According to rev-vdW-DF2, N<sub>2</sub>O* → N<sub>2</sub>* + O* on Ir(111) with 1.9 hfac ligands per nm² preadsorbed (1.61 nm² cell, hfac: hexafluoroacetylacetonate) (remark: this method missed its lab check on clean surfaces' barriers; the clean surface's cell may differ in width) has a change in apparent activation energy relative to the clean surface, both measured from the gas phase of 0.13 eV.